DFT results

Task: estimate the DFT (LDA) result for rhombohedral HfYN2 in #166.
Answer: bulk modulus 240 GPa

Q: What does DFT-PBEsol give for tetragonal Ga2Rh2La in #129 (face: (0 0 1))?
A: The mean surface energy of the equilibrium shape is 1.39 J/m², the share of the equilibrium shape on its main form of face is 43 %, the flatness of the equilibrium shape is 1, the elongation of the equilibrium shape is 1, the sphericity of the equilibrium shape is 0.96 and the formation energy of a 5 nm particle is -0.603 eV per atom.

Task: estimate the r2SCAN+rVV10 result for WTe4Cl6 in C2/c.
Answer: theoretical band gap 0.2 eV

Task: estimate the DFT-r2SCAN result for orthorhombic CuIrLa in #62.
Answer: bulk modulus 109 GPa

Task: estimate the r2SCAN+rVV10 result for a (001) slab of monoclinic Cu3TlS2 in #12.
Answer: ionization potential 3.6 eV

Task: estimate the r2SCAN+rVV10 result for tetragonal Bi4Y5Te in #87.
Answer: elongation of the equilibrium shape 1, flatness of the equilibrium shape 1, mean surface energy of the equilibrium shape 0.651 J/m², formation energy of a 5 nm particle -1.063 eV per atom and sphericity of the equilibrium shape 0.81

Task: estimate the DFT-r2SCAN result for tetragonal Al2Ni5Fe in #123.
Answer: largest atomic moment 2.89 μB, magnetisation 0.53 T, size of the spin polarisation at Fermi level 49 % and lead of parallel spins over the best other order 22 meV per magnetic atom

Q: What does DFT-r2SCAN give for the (20-1) surface of Y2Co in C2/m (remark: on (20−1), C next to Y, H to Co and Y)?
A: The energy of CH4's fragments side by side in r2SCAN is -1.21 eV.

Q: What does HSE06 (on a learned potential's structures, which DFT didn't relax again where its forces were small, with any size correction from that potential's own relaxations, and in HSE06's lattice) give for rhombohedral MgZrO3 (magnesium zirconate) in #161?
A: The migration barrier for interstitial Cu along the easiest path, by HSE06 is 1.496 eV.

Q: What does r2SCAN+D4 give for Nb2SiTe4 in P-1?
A: The shear modulus is 26 GPa and the Young's modulus is 63 GPa.

Task: estimate the r2SCAN+rVV10 result for rhombohedral Al2Zn3S6 in #146.
Answer: bulk modulus 56 GPa

Task: estimate the DFT-r2SCAN result for rhombohedral Fe8MnZr3 in #160.
Answer: energy of formation -0.2 eV per atom

Task: estimate the DFT-r2SCAN result for a (201) slab of tetragonal FeNb2B2 in #127.
Answer: work function 4.4 eV

Task: estimate the r2SCANh result for triclinic Bi8Y7PbSr16O48 in #2 (remark: the magnetic order is undecided).
Answer: largest atomic moment 0.12 μB and magnetisation 0.01 T

Q: What does DFT-r2SCAN give for Fe at an interstitial site (Fe_i) in trigonal IrGe4 in #152?
A: The binding energy of one added Fe atom is -1.32 eV, the volume that one added Fe atom takes up is 10.0 Å³ and the change of the cell's net moment with one Fe atom added is 2.4 μB.

Task: estimate the DFT-r2SCAN result for apatite-type La3Ba2Si3O12F.
Answer: density 5.18 g/cm³, energy above competing phases -4 meV/atom and cohesive energy 6.63 eV/atom

Task: estimate the DFT-r2SCAN result for monoclinic Zr3Ba2S8 in #12.
Answer: shear modulus 16 GPa and Young's modulus 44 GPa

Q: What does DFT-r2SCAN give for triclinic In2K3Te4 in #2?
A: The energy of formation is -0.9 eV per atom.

Q: What does DFT-HSE06 give for cubic silver phosphate?
A: The theoretical least direct gap is 1.92 eV and the theoretical band gap with spin-orbit coupling is 1.76 eV.

Task: estimate the DFT-r2SCAN result for orthorhombic AgPt5Sc6 in #71.
Answer: energy of formation -1.1 eV per atom

Q: What does r2SCAN0 give for triclinic TaSn3Hf12O32 in #1?
A: The theoretical band gap is 2.3 eV.

Task: estimate the DFT-r2SCAN result for the (10-10) surface of Zr5Sn3P in P63/mcm.
Answer: surface energy 1.6 J/m²

Task: estimate the HSEsol result for trigonal W2Cd2Li2O9 in #165.
Answer: volume 12 Å³ per atom

Q: What does DFT-r2SCAN give for scheelite calcium tungstate?
A: The hole self-trapping energy is 0.45 eV and the depth of the self-trapped hole's level is 1.65 eV.